DFT results

hydroxylated monoclinic ZrO2(-111), with 4.5 bridging OH per nm², carrying the product of O-H* + MoO2Br2 → O-MoO2Br* + HBr, reaction MoO2Br* + H2 → (MoO2Br·H2)* (with its H-H bond parted), 1.33 nm² cell, gas at 10 Pa by transition-state theory on r2SCAN+rVV10 (remark: not checked against measurements; a structure isn't fully relaxed; the product can fall back, so it assumes a further step that takes 1 s; with estimated vibrations) → log10 of the site-normalised net rate (s⁻¹) at 150 °C, parallel reactions not considered -16.3, log10 of the site-normalised net rate (s⁻¹) at 250 °C, parallel reactions not considered -14.1, log10 of the site-normalised net rate (s⁻¹) at 350 °C, parallel reactions not considered -13.8, log10 of the site-normalised net rate (s⁻¹) at 450 °C, parallel reactions not considered -13.5
amorphous Ta2O5 with 4.7 OH per nm², carrying the product of O-H* + Mo(NtBu)2(NMe2)2 → O-Mo(NtBu)2(NMe2)* + HNMe2, reaction Mo(NtBu)2(NMe2)* + H2 → MoH(NtBu)2* + HNMe2, 1.27 nm² cell by optB88-vdW//r2SCAN+rVV10 (remark: not checked against measurements; one patch of a glass that a learned potential made; the reference surface relaxed to a lower form; the slab has a lower form) → activation barrier relative to the adsorbed state 1.14 eV, transition-state level, with the zero of energy at the separated reactants 1.07 eV, reaction energy from the separated reactants to the adsorbed products -0.38 eV, reaction energy between isolated reactants and isolated products 0.96 eV, energy required to desorb the gaseous product 1.35 eV
α-cristobalite SiO2(101) with 4.9 OCH3 per nm², reaction Mo(CO)6 → Mo(CO)5* + CO, 1.63 nm² cell by optB88-vdW//r2SCAN+rVV10 (remark: r2SCAN+rVV10 missed its lab check on barriers; a lower, reacted state exists) → activation barrier relative to the adsorbed state 1.34 eV
Co(0001) (clean surface), reaction [C5H7O2]* + CoCp(CO)2 → [C5H7O2]Co(C5H5)(CO)* + CO (CoCp(CO)2 = dicarbonyl(cyclopentadienyl)cobalt) at a full inhibitor layer of acetylacetone (enol) (bound by Hacac → C5H7O2* + ½ H2; 2.7 per nm²), less one molecule per cell,, 1.47 nm² cell by r2SCAN+rVV10 (remark: not checked against measurements; from a constrained structure, not a true saddle) → transition-state level, with the zero of energy at the separated reactants -1.35 eV, activation barrier relative to the adsorbed state 0.93 eV
H-terminated Si(110) (one H per top-layer Si atom), Si3H8 adsorbed, 1.25 nm² cell, gas at 10 Pa by transition-state theory on ωB97M-V//r2SCAN+rVV10 (remark: not checked against measurements) → log₁₀ of the equilibrium fractional surface coverage of the undissociated molecule at 250 °C, reactions excluded -8.7
TiN(111) covered by a complete O layer continuing the N sublattice, with H on one third of the O atoms, reaction O-H* + Hf(OtBu)4 → O-Hf(OtBu)3* + tBuOH (Hf(OtBu)4 = tetrakis(tert-butoxo)hafnium), 1.62 nm² cell, gas at 10 Pa by transition-state theory on r2SCAN+rVV10 (remark: this method missed its lab check on sticking probabilities; a lower, reacted state exists; no saddle was found) → log10 of the reaction probability per impingement at T = 250 °C 0.0
disordered RuO2 layer on Ru(0001), with 3.8 OH per nm² (a model of ruthenium's native oxide), reaction Zr(NMe2)4 → C8H23N4Zr* + H* (by C-H scission; Zr(NMe2)4 = tetrakis(dimethylamido)zirconium), 1.57 nm² cell by RPBE//r2SCAN+rVV10 (remark: r2SCAN+rVV10 missed its lab check on barriers; includes a change of the surface's moments; includes a rearrangement of the surface; its electronic state is in doubt; one patch of a glass that a learned potential made) → activation barrier relative to the adsorbed state 1.58 eV
a-HfO2 with 6.7 F/nm², reaction Mo(CO)6 → Mo(CO)5* + CO, 1.19 nm² cell by rev-vdW-DF2//r2SCAN+rVV10 (remark: r2SCAN+rVV10 missed its lab check on barriers; one patch of a glass that a learned potential made; the slab has a lower form) → transition-state level, with the zero of energy at the separated reactants 0.74 eV
Cu(100) (clean surface), reaction [C4H9S]* + Ru(tmm)(CO)3 → [C4H9S]Ru(tmm)(CO)2* + CO (Ru(tmm)(CO)3 = tricarbonyl(trimethylenemethane)ruthenium) at a full inhibitor layer of butanethiol (bound by BuSH → C4H9S* + ½ H2; 5.9 per nm²), 1.01 nm² cell by rev-vdW-DF2//r2SCAN+rVV10 (remark: not checked against measurements; from a constrained structure, not a true saddle) → transition-state level, with the zero of energy at the separated reactants 6.30 eV, activation barrier relative to the adsorbed state 6.59 eV
amorphous WO3 with 4.1 OH per nm² (a model of tungsten's native oxide), carrying the product of Mo(PhEt)2 → Mo(PhEt)* + PhEt, reaction Mo(PhEt)* + H2 → MoH(PhEt)* + H* (with that H on an atom that held the fragment), 1.46 nm² cell, gas at 10 Pa by transition-state theory on optB88-vdW//r2SCAN+rVV10 (remark: not checked against measurements; a higher saddle may lie on the way; a lower path may exist; a spin crossing wasn't calculated; one patch of a glass that a learned potential made; the precursor's own reaction is doubtful; with estimated vibrations) → common logarithm of the forward reaction rate coefficient (per second, from the adsorbed state) at 250 °C 3.6
bare TiSi2 (C54) (001), reaction Hf(MeCp)2Me(OMe) → C14H19HfO* + H* (by C-H scission; Hf(MeCp)2Me(OMe) = methoxo(methyl)bis(methylcyclopentadienyl)hafnium), 1.57 nm² cell by rev-vdW-DF2//r2SCAN+rVV10 (remark: not checked against measurements; the slab has a lower form) → reaction energy from the separated reactants to the adsorbed products -1.92 eV
Ru(0001) (clean surface), reaction [C8H20NSi]* + Ru(EtCp)2 → EtCp* + [C8H20NSi]Ru(EtCp)* (Ru(EtCp)2 = bis(ethylcyclopentadienyl)ruthenium) at a full inhibitor layer of (tert-butyl)(dimethylamino)dimethylsilane (bound by SiMe2(tBu)(NMe2) → SiC8H20N* + ½ H2; 1.9 per nm²), 1.57 nm² cell by r2SCAN+rVV10 (remark: not checked against measurements; from a constrained structure, not a true saddle) → transition-state level, with the zero of energy at the separated reactants 5.14 eV, activation barrier relative to the adsorbed state 6.00 eV
β-Si3N4(0001) terminated with 6.0 Cl/nm² and 6.0 NH/nm², reaction Ru(tmm)(CO)3 → Ru(tmm)(CO)2* + CO (Ru(tmm)(CO)3 = tricarbonyl(trimethylenemethane)ruthenium), 1.50 nm² cell by r2SCAN+rVV10 (remark: not checked against measurements) → reaction energy from the separated reactants to the adsorbed products 1.23 eV, reaction energy between isolated reactants and isolated products 1.34 eV, energy required to desorb the gaseous product 0.11 eV
H-passivated Ge(100)-2×1 with each dimer atom bonded to one H, reaction Mo(CO)6 → Mo(CO)5* + CO, 1.28 nm² cell by HSE06-D3(BJ)//r2SCAN+rVV10 (remark: r2SCAN+rVV10 missed its lab check on barriers) → activation barrier relative to the adsorbed state 1.32 eV, transition-state level, with the zero of energy at the separated reactants 0.73 eV
Si0.5Ge0.5(100) with Si-OH and Ge-H on every dimer, zigzagging between the two sides of the row, reaction Ge-H* + MoOCl4 → Ge-(MoOCl4·H)*, 1.22 nm² cell by rev-vdW-DF2//r2SCAN+rVV10 (remark: r2SCAN+rVV10 missed its lab check on barriers; an electron probably moves on adsorption; one random arrangement of the alloy) → activation barrier relative to the adsorbed state 1.14 eV
Pt(111) (clean surface), tris(acetylacetonato)ruthenium adsorbed, 1.67 nm² cell by transition-state theory on r2SCAN+rVV10 (remark: its electronic state is in doubt; the adsorbed molecule has a nearly broken bond) → Arrhenius activation energy Ea,des for desorption of the intact molecule, T = 250 °C 3.04 eV, log10 of the prefactor of molecular desorption in s⁻¹ at 250 °C 21.7, log10 k_des (k_des in s⁻¹) for desorption of the intact molecule at 150 °C -14.5, log10 k_des (k_des in s⁻¹) for desorption of the intact molecule at 250 °C -7.6, log10 k_des (k_des in s⁻¹) for desorption of the intact molecule at 350 °C -2.9, log10 k_des (k_des in s⁻¹) for desorption of the intact molecule at 450 °C 0.5